Calculated properties

a-GeS2, one Kr atom, most stable site in a single supercell, center 3.19 Å from the nearest unperturbed host atom, shortest guest–host distance d(Kr–Ge) = 3.41 Å by r2SCAN on r2SCAN+rVV10 geometries (remark: not checked against measurements; a learned potential made the glass) → ΔE_sol (free gas → dissolved state, negative if exothermic) 0.08 eV
Zn diffusion along the coincidence interface of Ru(0001) with O-terminated α-quartz SiO2(0001), matched at 13:4 surface cells, rotated by 13.9°, SiO2 strained by -0.9% and -0.9% by PBEsol (remark: the same calculation in r2SCAN missed its lab check; an idealized interface; metastable, as the host can rebuild around the defect) → total activation energy for diffusion along [2-1-10] 1.20 eV, total activation energy for diffusion along [01-10] 1.20 eV, minimum activation energy over directions, referenced to bulk diffusion -3.79 eV, activation energy in the easiest direction minus the bulk value, plus the segregation energy -5.01 eV
reaction Ti(CH3)Cl3(g) + 7/2 [AlH(CH3)2]2(g) → TiAl(s) + 3 Al(CH3)3(g) + 3 Al(CH3)2Cl(g) + 7/2 H2(g) by optB88-vdW//rev-vdW-DF2 (remark: this method missed its lab check, putting depositions too far uphill) → electronic energy change of the reaction, ΔE 1.81 eV, reaction free energy at 200 °C with each gas at 1 bar -1.88 eV, reaction free energy at 300 °C with each gas at 1 bar -2.60 eV, reaction free energy at 400 °C with each gas at 1 bar -3.31 eV
amorphous InZnO_x (In/Zn = 1/2), O atom (of those within 4 Å) whose 1s level changes most at an O vacancy (charge 0) by r2SCAN with a full core hole (remark: such values missed their lab check; a learned potential made the glass; some sites may ionize in a larger cell; some sites aren't minima in HSE06; some sites include a lasting rearrangement of the glass) → mean O K-edge absorption centroid energy of the 3 O atoms bonded to 1 In and 2 Zn (window 528–548 eV, broadening 1 eV, energy scale calibrated to the measured peak of ZnO) 538.52 eV, mean O K-edge absorption centroid energy of the 9 O atoms bonded to 1 In and 3 Zn (window 528–548 eV, broadening 1 eV, energy scale calibrated to the measured peak of ZnO) 538.51 eV, O K-edge XAS onset shift vs. the same atom without the defect (mean of 26 sites) -0.27 eV, change in onset energy of an atom's O K-edge absorption on introducing the defect, lowest of 26 sites -0.79 eV, maximum signed shift among 26 sites of the O K-edge NEXAFS onset from that of the same atom in the defect-free cell 0.41 eV, SD (1σ) of the shift in O K-edge XANES onset energy over 26 sites 0.25 eV
ZnEt2 adsorbed on bare tetragonal SrTiO3(001), TiO2-ended, not dissociated, surface concentration 0.83E14 cm-2 by r2SCAN+rVV10 (remark: not checked against measurements; the real surface's reconstruction is left out; at best metastable, as a reacted form is lower in r2SCAN+rVV10) → ΔE_ads (negative means binding) -1.64 eV
[WCl5(H2O)](aq) + e⁻ ⇌ [WCl5(H2O)]⁻(aq) by ωB97M-V/SMD//B3LYP-D4 with no outer waters and a literature proton hydration energy (remark: this method missed its lab check; the method's mean absolute error on like measurements is 0.49 V; a species may have a lower form) → E⁰ vs. standard hydrogen electrode 1.18 V
Ta(NtBu)(NEt2)3 adsorbed on bare AlN(10-10), not dissociated, surface concentration 0.59E14 cm-2 by rev-vdW-DF2//r2SCAN+rVV10 (remark: not checked against measurements; partly dissociated, with a bond stretched by over 18%) → ΔE_ads (negative means binding) -4.08 eV
defect complex of N_O and H near the interface of amorphous Al2O3 on amorphous InGaZnO4, a-InGaZnO4 side of interface 2, d = 6.6 Å by r2SCAN (remark: one site in one model; one charge is only metastable; the glass itself may hold the carrier; includes a wider rearrangement of the stack; its depth differs with its charge; the same calculation in HSE06 missed its lab check) → thermodynamic transition level ε(+2/+1) relative to the valence band maximum of amorphous InGaZnO4 1.53 eV
nitrided SiO2 on the polar faces of 4H-SiC, Si atom (bonded to 2 O at 1.65 to 1.69 Å, 1 N at 1.76 Å and 1 C at 1.90 Å; 1.9 Å from the defect's centre; 2.1 Å into the amorphous SiO2 from the interface at the Si face (0001) of 4H-SiC) at an O vacancy (charge +1; spin moment 1 μB; 2.0 Å into the amorphous SiO2 from the interface at the Si face (0001) of 4H-SiC) in a stack by PBEsol ΔSCF on HSE06 geometries (remark: atoms' shifts narrowly missed their lab check; one small model of the interface; the mean of any spin-split line; atoms move off their sites; the carrier is trapped on other atoms nearby; the frozen core made Si's shifts 12% too large in test molecules) → ΔBE (Si 2p, same atom, with defect minus without) -0.43 eV
PtAl2 (Fm-3m), fluorite-type structure, in tension along [211], other stresses relaxed by r2SCAN → Cauchy stress at 1% tensile strain 1.26 GPa, Cauchy stress at 2.5% tensile strain 3.03 GPa, Cauchy stress at 5% tensile strain 6.00 GPa, Cauchy stress at 6.2% tensile strain 6.97 GPa
Ge (germanium), complex formed by Ga at a substitutional site and Sb at a substitutional site (GaGe–SbGe), at the measured lattice, charge 0, atom: Ge with 1 Ga at 2.41 Å and 3 Ge at 2.44 Å, 2.4 Å from the defect by r2SCAN ΔSCF (remark: such values missed their lab check; one k-point can split like atoms by about 0.3 eV) → binding-energy shift of the Ge 2p photoemission peak from its position in the defect-free material -0.29 eV, Ge 2p BE shift due to initial-state effects, relative to the perfect lattice -0.28 eV, final-state term of the Ge 2p CLS (referenced to the defect-free bulk) -0.01 eV
aminated monoclinic HfO2(001), with 3.8 bridging NH2 and 3.8 bridging OH per nm², F atom (in F5W; bonded to W; accepting an H bond from N, accepting an H bond from O; one of 4 alike) of reacted WF6 (split into F5H2NW (with NH2 from the slab, on Hf and O) and F (on Hf)), coverage 0.95 per nm² by r2SCAN on r2SCAN+rVV10 geometries (remark: the surface is metastable, as it has a lower form; other products may be lower) → Bader effective charge of fluorine in the ground state -0.69 e, QTAIM charge of F in the presence of the core hole, including the hole's charge 0.00 e, screening electrons gained by the adsorbate with the core hole (Bader count, which overstates charge transfer) 0.29, max–min spread in initial-state F 1s chemical shifts among like atoms 0.29 eV
alpha-aluminium oxide (R-3c), interstitial W (W(i)), total magnetic moment 1 μB for q = +5 and 0 μB for q = +4 by r2SCAN (remark: one charge is never the lowest (negative U); the same atoms are lower as another defect; it has rearranged away from the named sites; an unsure charge correction) → ΔQ (+5/+4) 4.64 amu^½ Å, largest atomic displacement between the +5 and +4 charge states 0.82 Å
Mo2N (I41/amd), free-standing 0.85 nm thick (100) film, 4 atomic layers, 300 K, current along [010] by PBEsol on rescaled r2SCAN geometries (remark: not checked against measurements) → ballistic conductance per unit width G/W 6.24 G₀/nm, area-normalized ballistic conductance 0.572 ×10¹⁵ S/m², ballistic conductance per unit area normalised by its bulk value 0.599, conductivity relative to bulk at the same constant relaxation time 0.550
α-quartz SiO2(0001) with 9.7 geminal silanols per nm², after adding 2.8 HCl per nm², one impact of a neutral 25 eV Ar atom, incident along the normal, on a line that passes 1.88 Å from Cl 2.1 Å above the top and 0.48 Å from H 0.6 Å above the top, slab at 0 K by r2SCAN molecular dynamics (remark: not checked against measurements; one trajectory, not a mean) → exit angle of the HCl (loose before the impact) ejected from the front (from the normal, the lower of its 2 distinct values) 52 degrees, exit angle of the HCl (loose before the impact) ejected from the front (from the normal, the higher of its 2 distinct values) 60 degrees, final polar angle of the scattered Ar atom relative to the surface normal 33 °, angle between the incident and final velocities of the scattered Ar 147 °
bare β-Si3N4(0001), band of the symmetric C-H stretch of CH3 bonded to Si (one mode per cell) at the reacting site after the step SiMe3(NMe2) → SiMe3* + NMe2*, 1.5 nm² cell by rev-vdW-DF2 (remark: the product may have lower forms) → avg. bond length (stretching bonds) 1.103 Å
Ca single atom + V_Te(top) + V_Te(bottom), same column, in free-standing 1H-MoTe2 monolayer by rev-vdW-DF2 on r2SCAN+rVV10 geometries (remark: not checked against measurements; assumes that the spin changes freely; leaving the opening costs more) → penetration barrier through the sheet from the landing site 1.25 eV
underdense amorphous InGaZnO4 of density 5.24 g/cm³, O atom (neighbours Ga at 1.79 Å (which has 4 O), Zn at 1.87 Å (4 O), In at 2.15 Å (5 O)), undefected host, quenched structure no. 6, broadening width 1 eV, energies corrected to reproduce the experimental peak in ZnO by r2SCAN with a full core hole (remark: not checked against measurements; a learned potential made the glass) → oxygen K-edge photoabsorption cross section at peak 1 of 2 1.11 Mb, oxygen K-edge photoabsorption cross section at peak 2 of 2 0.48 Mb
ordered Hf0.5Zr0.5O2 (Pc), S-for-O substitution (SO), O position, neighbour shell 1 Hf + 2 Zr averaging 2.11 Å, spin moment 0 μB at q = 0, 1 μB at q = -1, metastable at q = 0 by DD-r2SCAN → ΔQ (0/-1) 1.99 amu^½ Å, largest atomic displacement between the 0 and -1 charge states 0.18 Å
ZrO2:(Al,V) in the polar Pca2₁ phase, on 3.12% and 3.12% of cation sites respectively, stress-free, one Zr30AlVO64 SQS, most favourable unconstrained ferroelectric reversal path identified in a cell of 32 f.u. by r2SCAN+rVV10 (remark: not checked against measurements) → activation barrier for ferroelectric switching 8.5 meV per formula unit
product complex (PC) for the ligand exchange WH3Cl3(g) + BH3(g) → WH4Cl2(g) + BH2Cl(g), spin singlet by ωB97X-D3(BJ) → boron–chlorine distance for the bond that the reaction forms 1.84 Å, Mayer bond order (MBO) of the B–Cl bond created during the reaction 1.02
added chlorine atom in amorphous W64B20N16, energetically preferred site at half saturation, equilibrated with an ideal Cl2 gas reservoir, averaged over cells by RPBE on rescaled r2SCAN geometries (remark: not checked against measurements; a most stable site has a host atom moved to another place, and a lower one may have been missed; a learned potential made the glass) → common logarithm of the gas pressure p (bar) at 25 °C 51.9, common logarithm of the gas pressure p (bar) at 100 °C 43.4, common logarithm of the gas pressure p (bar) at 400 °C 28.2
cubic CaF2 (calcium difluoride) (Fm-3m), interstitial Ga (Ga(i)), most stable configuration on the diffusion path by PBEsol (remark: a rival form or path lies close; not checked against measurements) → principal value of the isotropic elastic dipole tensor, P, for q = +1 and EF = E_VBM (positive = expansive) 11.0 eV
supported 5-atom Mn cluster on adsorbate-free C54-TiSi2(001), unreacted with the surface by PBEsol (remark: the same calculation in r2SCAN+rVV10 missed its lab check; rests on an intact structure that is metastable against reacting with the surface; the thin slab distorts; the surface is metastable, as it has a lower form) → energy of the heaped or upright form relative to the flat-lying form 0.17 eV
amorphous Ga-Zn oxide (Ga:Zn = 1:1), hydroxyl's O at an O vacancy holding two H (charge +2) by LAK on r2SCAN geometries (remark: such values missed their lab check; a learned potential made the glass; some sites include a lasting rearrangement of the glass) → mean absolute ¹⁷O NQCC (C_Q) of 8 oxygen sites 6.42 MHz, ¹⁷O C_Q magnitude (min of 8 sites) 4.92 MHz, max abs(C_Q) of ¹⁷O over 8 sites 7.26 MHz, site-to-site variation in the absolute ¹⁷O quadrupole coupling constant C_Q (1σ, 8 sites) 0.81 MHz, average of abs(C_Q) for oxygen-17 over the 3 sites where it is bound to 2 Ga 7.13 MHz, average of abs(C_Q) for oxygen-17 over the 3 sites where it is bound to 3 Zn 5.61 MHz
CH2CN* → CHCN* + H* on the Ni/Si-terminated NiSi(010) surface (lattice parameters b < a < c) by r2SCAN+rVV10//rev-vdW-DF2 (remark: the same calculation in rev-vdW-DF2 missed its lab check) → intrinsic activation energy of the surface step, from the adsorbed reactant 1.24 eV
diffusion of the interstitial B along the Σ11 (113)[1-10] symmetric tilt grain boundary in fluorite NiSi2 by RPBE (remark: not checked against measurements; some host atoms leave their sites in the lowest form) → migration energy along [33-2] 1.91 eV
CdTe (cadmium(II) telluride), Gd-for-Cd substitution (GdCd) by HSE06 (remark: this method missed its lab check) → highest stable charge state 1 e, lowest thermodynamically stable charge state 0.00 e
monoclinic zirconium oxide (P21/c), complex formed by a La-for-Zr substitution and a Sc-for-Zr substitution (LaZr–ScZr), charge -1, spin 1/2, about C1 symmetry, nucleus: O with 1 Sc at 2.04 Å, 1 Zr at 2.09 Å, 1 O at 2.12 Å and 1 La at 2.37 Å, with the most spin by HSE06 (remark: this charge is never the stable one) → oxygen-17 hyperfine interaction tensor eigenvalue closest to zero 17.8 MHz, ¹⁷O A-tensor eigenvalue of intermediate magnitude 18.9 MHz, ¹⁷O HFC principal value Aii (greatest in magnitude) -219 MHz, core-polarisation term of the isotropic ¹⁷O HFCC 68.3 MHz
amorphous In-Ga-Zn oxide (In:Ga:Zn = 3:2:1), Ga atom (bonded to 4 O; 3.13 Å from the defect) at an O vacancy with one H 2.9 Å away (charge -1; as H on metal; the missing O was bonded to 1 In, 1 Ga and 2 Zn; the metals nearest to the vacant site are Ga at 1.7 Å, In at 1.9 Å, Zn at 2.2 Å, Zn at 2.3 Å and In at 3.6 Å) by LAK on r2SCAN geometries (remark: such values missed their lab check; a learned potential made the glass; it may ionize in a larger cell; metals trap two of the electrons, and in HSE06 such forms are almost never as stable as charge +1; the sign means little, as η is near 1) → NQCC C_Q for Ga-71 15.5 MHz
dissociation of adsorbed CH3CH(CH3)OH into adsorbed CH3CH(CH3)O and H on the Ir(111) surface precovered with 1.9 MeCp ligands per nm², surface cell area 1.61 nm² by optB88-vdW//rev-vdW-DF2 (remark: the same calculation in rev-vdW-DF2 missed its lab check on clean surfaces' barriers; any barrier to entering the layer is left out) → transition-state energy referenced to the vapor-phase reactant -0.14 eV
amorphous InZnO_x (In/Zn = 1/5), O atom (bonded to 2 In and 2 Zn at 2.01 to 2.21 Å), quenched sample no. 4, free of defects by HSE06 on r2SCAN geometries (remark: such values missed their lab check; a learned potential made the glass) → ¹⁷O quadrupole coupling constant (C_Q) 2.60 MHz